Computed values

We ran TASK on near-interfacial oxygen vacancy in the GeO₂/Ge(111) system (z = 3.6 Å into a-GeO₂ (z = 0 at interface 1), bonding neighbors: 2 Ge) (remark: one site in one model; one charge is only metastable; the same calculation in HSE06 missed its lab check) and found that its Fermi energy relative to the Ge VBM at which charge states 0 and -1 are equally stable is 1.53 eV, its Fermi energy relative to the Ge VBM at which charge states 0 and -2 are equally stable is 1.24 eV and its Fermi energy relative to the Ge VBM at which charge states -1 and -2 are equally stable is 0.96 eV.
We ran HISS on an undercoordinated Ge site (one dangling bond, three bonds to Ge) occupied by N instead of Ge near the interface between a film of SiO₂ and its Ge(001) substrate (at a depth of 1.0 Å in the Ge from interface 2) (remark: one site in one model; one charge is only metastable; the same calculation in HSE06 missed its lab check) and found that its Fermi energy relative to the Ge VBM at which charge states 0 and -1 are equally stable is 0.99 eV and its Fermi energy relative to the Ge VBM at which charge states -1 and -2 are equally stable is 1.19 eV.